Simulation summary

According to r2SCAN+SOC, CaAg3In(100) in I4mm (4.1 Å slab) (remark: doubtful: it includes the strain energy of another functional's geometry) has a surface energy of 0.78 J/m2.